Simulation summary

Crystal & Symmetry & Method & Mean interband contribution to Im ε between 800 and 2500 nm & Average C$_{abs}$/V of a small sphere in water (λ = 700–1350 nm) [μm² per μm³] & Average C$_{abs}$/V of a small sphere in water (λ = 400–700 nm) [μm² per μm³] \\
\hline
Ti$_3$MoNi & Cmcm, No. 63 & r2SCAN meta-GGA & 60.9 & 3.3 & 10.4 \\
Nb$_4$GeC$_2$ & Cmcm, No. 63 & r2SCAN meta-GGA & 46.7 & 4.1 & 13.6 \\
Hf$_2$Zr$_2$AuC$_3$ & P6$_3$/mmc, No. 194 & r2SCAN meta-GGA & 31.4 & 5.6 & 17.0 \\
gamma-Nb$_4$N$_3$ & I4/mmm, No. 139 & r2SCAN meta-GGA & 31.8 & 3.8 & 13.7 \\
orthorhombic MnCoGe & - & r2SCAN meta-GGA & 29.4 & 4.1 & 15.2 \\
Nb$_7$Mo$_5$ & Cmmm, No. 65 & r2SCAN meta-GGA & 34.4 & 3.9 & 11.0 \\
Ca2Ag5 & Ibam & r2SCAN meta-GGA & 42.7 & 2.9 & 42.7 \\
HfNb5C6 & C2/m & r2SCAN meta-GGA & 19.5 & 7.6 & 18.8 \\
Cs$_5$Bi$_2$ & Ibam, No. 72 & r2SCAN meta-GGA & 1.08 & 1.2 & 12.3 \\
Cu4Au3Al & Immm & r2SCAN meta-GGA & 54.6 & 1.5 & 25.4 \\
YFe$_5$B$_2$ & Immm, No. 71 & r2SCAN meta-GGA & 36.7 & 4.7 & 13.9 \\
Zr$_5$GeSb$_3$ & P6$_3$/mcm, No. 193 & r2SCAN meta-GGA & 43.1 & 4.3 & 15.5 \\
alpha-Zr$_5$Si$_4$ & - & r2SCAN meta-GGA & 30.3 & 5.7 & 13.6 \\
La4GeP2 & I-42d & r2SCAN meta-GGA & 16.4 & 6.6 & 14.2 \\
ordered Zr$_{0.5}$Ti$_{0.5}$Te$_2$ & P2/m, No. 10 & r2SCAN+rVV10 & 19.0 & 5.9 & 15.9 \\
CaPtGe & Pnma & r2SCAN meta-GGA & 32.1 & 6.8 & 23.4 \\